Within DFT (r2SCAN), Ti2VCu in #131 (remark: without LO-TO splitting) is found to have a highest-frequency Γ mode without LO–TO splitting of 346 cm^-1.
TaNbAsSb in Pmm2 was studied in PET-OMAD-S (machine-learned potential) (remark: without LO-TO splitting), where its highest-frequency Γ mode without LO–TO splitting equals 264 cm^-1.